DFT results

## BaCaTi2O6 [P4/mmm, No. 123]
rVV10 results
electron effective mass: 0.60 m_e

## GeBiSbTe4, ultrathin sheet, biaxial strain ε_∥ = +1%
revPBE results
electron effective mass: 0.10 m_e

## Pb2ZnF6 [I4/mmm, No. 139], external pressure of 2.5 GPa
optB88-vdW results
electron effective mass: 0.93 m_e

## GeSnO4 [Cmmm, No. 65]
PBE results
electron effective mass: 0.15 m_e

## Mg3F2Br4 [I4/mmm, No. 139]
RPBE results
electron effective mass: 0.39 m_e

## TiGeN2O [Cm], +4.5% shear strain between [001] and [010]
PBEsol results
remark: doubtful
electron effective mass: 1.43 m_e

## MgZn6O7 [Imm2, No. 44], (001)-plane biaxial strain: +3%
PBE+D3(BJ) results
electron effective mass: 0.17 m_e

## GaAl2N3 [P3m1, No. 156], [11-20], [1-100] shear strain component = +3%
PBE results
electron effective mass: 0.23 m_e

## NaSb2NbO6 [P4mm, No. 99], external pressure of 4 GPa
r²SCAN+rVV10 results
electron effective mass: 0.56 m_e

## Pb2SbNbO6 [Amm2]
RPBE results
electron effective mass: 0.61 m_e

## Ge3Si3N8 [Imm2, No. 44], +1.5% [100] uniaxial strain
PBE+D3(BJ) results
electron effective mass: 0.37 m_e

## wurtzite MgTe
PBE+D3(BJ) results
electron effective mass: 0.18 m_e

## ZrSSe, ultrathin sheet
PBEsol results
remark: doubtful: the k-points may have missed a band edge, or a crossing of bands
electron effective mass: 0.86 m_e

## Mg2Zn2S3Se [Amm2, No. 38]
PW91 results
electron effective mass: 0.20 m_e

## Ga7P6As [Imm2], +1% uniaxial strain along [100]
LDA results
remark: doubtful
electron effective mass: 0.08 m_e

## Mg5Hg2O7 [R-3m, No. 166]
optB88-vdW results
electron effective mass: 0.28 m_e

## Sc5Al2N7 [C2/m, No. 12]
PBEsol results
remark: doubtful: the gap is so narrow that the bands may be inverted
electron effective mass: 0.28 m_e

## AlB3N4 [Pm, No. 6], [100], [010] shear strain component = +5.4%
PBEsol results
electron effective mass: 0.62 m_e

## InP3O9 [Cc, No. 9], (001)-plane biaxial strain: +1.6%
PBE+D3(BJ) results
electron effective mass: 0.64 m_e

## KMgYN2 [P-4m2, No. 115], external pressure of 4 GPa
PBEsol results
electron effective mass: 0.33 m_e

## Ga7AlP8 [P3m1, No. 156], under biaxial strain of -3% in the (0001) plane, other dimensions fixed
revPBE results
electron effective mass: 0.32 m_e

## CdMgSSe [Pmm2]
PBEsol results
electron effective mass: 0.16 m_e

## Mg3P2 [P-3m1, No. 164]
r²SCAN results
electron effective mass: 0.34 m_e

## rutile SnO2 [P42/mnm], +0.5% biaxial strain in the (001) plane
PBEsol results
electron effective mass: 0.16 m_e
measured: unstrained SnO2 (P42/mnm): electron mass = 0.3 m_e (density-of-states)

## Al3AsSb2 [P3m1, No. 156], (10-10)-plane biaxial strain: -1%
PBEsol results
electron effective mass: 0.11 m_e

## YScInN3 [C2/m]
PBE results
electron effective mass: 0.39 m_e

## cubic BaTiO3, +1% [110] uniaxial strain, lateral dimensions fixed
PBEsol results
electron effective mass: 0.57 m_e
measured: unstrained BaTiO3 (P4mm): electron mass = 6.5 m_e

## SnGeN2 [Ima2, No. 46], (001)-plane biaxial strain: -1.5%
r²SCAN results
electron effective mass: 0.27 m_e

## HfZrSeS3O2, ultrathin sheet, biaxial strain ε_∥ = +1%
GLLB-SC results
electron effective mass: 0.85 m_e

## KLaZr2O6 [I-42m, No. 121], (001)-plane biaxial strain: -2.4%
LAK results
electron effective mass: 1.13 m_e

## BaPbTi2O6 [Pmm2, No. 25], [001], [010] shear strain component = +1.5%
PW91 results
remark: doubtful
electron effective mass: 0.69 m_e

## Mg3Zn4O7 [R3m, No. 160], R3m configuration, 29% heteroatomic pairs
PBE results
electron effective mass: 0.24 m_e